Calculated properties

Compound  Space group  Case  Theory  Remark  Result
tetragonal ZnSc2Mg  P4/mmm  (110) surface plane, film thickness 4.7 Å  PBEsol  -  surface energy σ 1.25 J/m^2
tetragonal NiPt4  I4/m  -  PBEsol+DMFT  -  highest long-lived on-site d-electron moment in the paramagnetic (PM) phase 0.392 μB; maximum instantaneous local moment of a d shell 1.050 μB
monoclinic ZnMgSSe  Cm  -  PBEsol+D3  -  calculated largest spacing between adjacent energy levels near the Fermi level 1.932 eV; calculated occupied-unoccupied gap 1.932 eV
orthorhombic Ti6CO2  Pnnm  (001) surface plane, film thickness 13.3 Å  HSE06  -  calculated electronic band gap 0.00 eV
Ag2HgGeTeS3  P1  -  HSE06  -  calculated electronic band gap 1.37 eV
monoclinic Zn3NiPt  C2/c  (110) surface plane, film thickness 8.2 Å  LDA  -  WF 4.79 eV
hexagonal CuNiSrSi  P-6m2  Cu-site Au, 1 out of 8  r2SCAN+rVV10  -  ΔE_sub -0.18 eV
tetragonal SnCu2Au2  P4/mbm  -  r²SCAN  -  density of states within about 0.4 eV of the Fermi energy 0.255 states/eV per atom
tetragonal Fe7Si  I4/mmm  (100) surface plane, film thickness 9.8 Å  r²SCAN  -  net magnetic moment μ 2.16 μ_B/atom
rhombohedral Y3N2  R-3m  -  PET-OMat-S (machine-learned potential)  -  formation energy from the elements -1.41 eV per atom
orthorhombic Zn5Pd6Hf  Cmmm  neutral Hf-on-Zn antisite (site 1 of 3), 36-atom supercell  r²SCAN  -  density of states within about 0.4 eV of the Fermi energy 0.389 states/eV per atom
trigonal PtMo2C  P-3m1  -  PBEsol  -  formation energy from the elements -0.20 eV per atom
Mg2Al2Se5  P-3m1  Sn substituting for Al, 1 in 8  PBEsol+D3  doubtful: the moment doesn't fit the electron count, so bands are partly filled on this k-mesh  M_tot per cell 0.556 μB; highest spin moment of any atom 0.095 μB
tetragonal Sr4SbAsBr2  I-4m2  -  SevenNet-0 (machine-learned potential)  -  isotropic aggregate V_S 1.813 km s⁻¹; elastic-constant Debye temperature T_D 185.6 K
SrZn2InGa  I4mm  (100) surface, 4.4 Å film  HSE06  -  calculated electronic band gap 0.00 eV
tetragonal Pd4Sr2As3Sb  P-4m2  neutral Sr vacancy, 30-atom supercell  r²SCAN  -  density of states within about 0.4 eV of the Fermi energy 0.506 states/eV per atom
Bi2Si3O9  P63/m  Pt substituting for Si, 1 in 6  r2SCAN+rVV10  -  calculated occupied-unoccupied gap 0.569 eV
orthorhombic Ru3Ni5Si12  C222  -  r²SCAN  -  formation energy from the elements -0.22 eV per atom
HfS2  R-3m  sheet, 3 layers  HSE06+D3  -  average nearest-neighbor distance ⟨d_NN⟩ 2.534 angstrom; separation of the outermost nuclei along the surface normal 15.25 angstrom; average spacing between adjacent layers 6.192 angstrom
CaMg4Sn3  P4/mmm  neutral Mg vacancy, 32-atom cell  rev-vdW-DF2  -  density of states within about 0.4 eV of the Fermi energy 0.257 states/eV per atom
orthorhombic ZnNi2SrF8  Cmmm  (100) surface plane, film thickness 10.2 Å  HSEsol  -  highest spin moment of any atom 1.799 μB
tetragonal W2VSi6  I4/mmm  vanadium-site Nb, 1 out of 4  MACE-MPA-0 (machine-learned potential)  -  ΔE_sub 0.09 eV
HfTaS2Se2  P-3m1  I substituting for Se, 1 in 8  HSE03  -  density of states within about 0.4 eV of the Fermi energy 0.263 states/eV per atom
B2 CuPd  -  Cu-site Hf, 1 out of 16  rMS-RPBEl  -  density of states within about 0.4 eV of the Fermi energy 0.554 states/eV per atom